Simulation summary

Formula & Theory & Remark & Result \\
\hline
Fm-3m Al(111) on R-3 La4Ti3O12(0001) & r2SCAN+rVV10 & this method failed a lab check: work of separation & work of separation 0.978 J/m² \\
hexagonal TaS$_2$ (0001)/hexagonal InGaO$_3$ (0001) interface & r2SCAN+rVV10 & - & shortest distance across 3.14 Å; interface dipole -0.165 eV \\
NiAl (110) on a polar orthorhombic hafnia-structured HfO$_2$ (100) substrate & r2SCAN+rVV10 & - & spacing 1.80 Å \\
CsCl-type TbZn (100)/tetragonal Mn$_3$Ga (001) interface & r2SCAN+rVV10 & - & work of separation 2.90 J/m²; shortest distance across 2.47 Å; contact potential -0.0573 eV \\
Cu(111) on HfO2(110) (polar orthorhombic hafnia structure) & r2SCAN+rVV10 & - & spacing 2.06 Å \\
β-AlIn$_x$Ga$_{1-x}$O$_3$ (x = 0.25)–β-AlGaO$_3$ heterointerface, pseudomorphic on β-Ga$_2$O$_3$(−201) & a dielectric-dependent hybrid + SOC & - & electron barrier from the first layer into the second 0.159 eV; computed first layer's gap 5.75 eV; computed second layer's gap 6.05 eV \\
AlB2-type ThNi$_2$ (0001)/zinc-blende BeTe (111)B interface, fit 2 & r2SCAN+rVV10 & this method failed a lab check: work of separation & work of separation 2.04 J/m² \\
cubic BaO (100)/trigonal CuScS$_2$ (11-20) interface & r2SCAN+rVV10 & - & work of separation 1.13 J/m²; shortest distance across 1.90 Å; interface dipole -2.65 eV \\
α2-Ti$_3$Al (10-10)/B2 HoRh (110) interface & r2SCAN+rVV10 & - & work of separation 3.72 J/m²; shortest distance across 2.37 Å; contact potential -0.218 eV \\
orthorhombic ScAlN$_2$ (010) [wurtzite (10-10)]/rhombohedral Ba$_2$BiSbO$_6$ (11-20) interface & r2SCAN+rVV10 & - & work of separation 1.98 J/m²; shortest distance across 2.03 Å; interface dipole -0.938 eV \\
F-43m AlP(110) on R-3m Ba3Nb2O8(0001) & r2SCAN+rVV10 with HSE06 band edges & - & valence offset (film less substrate) -0.0672 eV; conduction offset (film less substrate) -3.99 eV \\
Pt (001) on a MgO (001) substrate & r2SCAN+rVV10 with HSE06 band edges & - & electron barrier 4.20 eV \\
Fm-3m CaS(100) on P21/c La2Si2O7(001) & r2SCAN+rVV10 with HSE06 band edges & - & valence offset (film less substrate) 2.04 eV; conduction offset (film less substrate) -1.52 eV \\
orthorhombic Sr$_3$Sn$_2$O$_7$ (100)/cubic GaAs (100) interface & r2SCAN+rVV10 & - & work of separation 1.06 J/m²; shortest distance across 1.92 Å; interface dipole -2.72 eV \\
AlSb on amorphous ZrO2 & r2SCAN & a learned potential made the glass; this method failed a lab check: effective work function on HfO₂ & effective work function 3.70 eV \\
P63mc CuI(11-20) on I-42d CuGaSe2(101) & r2SCAN+rVV10 & - & work of separation 0.345 J/m²; shortest distance across 2.40 Å; interface dipole 0.0413 eV \\